DFT results

ScTa4C4 [I4/m], (310) surface / DFT-r2SCAN / γ_surf 2.08 J/m^2
Er3Zn4Si4 [P-3m1] / a learned potential, on slabs that it relaxed and DFT didn't / mean surface energy γ of the equilibrium morphology (slabs relaxed by ML force field, not by DFT) 1.17 J/m^2 / fractional contribution of the dominant facet family to the Wulff surface area, using MLFF-relaxed rather than DFT-relaxed slabs 34 % / equilibrium crystal shape (ECS) flatness (slabs relaxed by ML potential, not DFT) 1.58 / elongation of the Wulff polyhedron based on surface slabs relaxed by a machine-learned force field instead of DFT 1 / equilibrium morphology sphericity (slabs optimised by ML potential, not by DFT) 0.90
B2 TiRu (2 2 1) / DFT-r2SCAN / γ_surf 3.08 J/m^2
In2Sn2Te3 [R-3m, rhombohedral] / a learned potential, on a structure that the potential relaxed and DFT didn't / volume after relaxation with a machine-learning interatomic potential instead of DFT 30.83 Å³/atom / E_f (MLIP energy and geometry, not DFT-relaxed) -0.280 eV/atom / ML-potential decomposition energy (negative if stable, structure relaxed by the potential and not by DFT) 47 meV per atom
K2Na4Sr12O15 [I4/mmm, tetragonal] / DFT-HSE06 / calculated E_g^dir 3.40 eV
Ti2TaAl9 [I4/mmm, tetragonal] / DFT-r2SCAN / ΔH_f -0.42 eV/atom
OsIr2 (1 1 1) [P4/mmm, tetragonal] / r2SCAN+rVV10 / γ_surf 3.61 J/m^2
Y4Zr3O12 [P-1, triclinic] / DFT-r2SCAN / bulk modulus B 169 GPa